Computed values

compound & case & method & remark & result \\
\hline
Pd_6 on TiN(111):F, with F in all sites of the next N layer & lowest heaped or upright form & r²SCAN+rVV10 & an idealized termination & shortest Pd-Pd distance within the cluster 2.56 Å; shortest distance to a surface F atom 2.43 Å; net Bader charge on the cluster 0.30 e; net Hirshfeld spin moment on the cluster 2.3 μB; adhesion energy against the free cluster frozen in this shape (positive if bound) 0.96 eV \\
a 6-atom Pd cluster on monolayer 1T-HfS2 & lowest flat-lying form & r²SCAN+rVV10 & - & shortest Pd-Pd distance within the cluster 2.69 Å; shortest distance to a surface S atom 2.31 Å; net Bader charge on the cluster 0.03 e; net Hirshfeld spin moment on the cluster 0.0 μB; adhesion energy against the free cluster frozen in this shape (positive if bound) 13.51 eV \\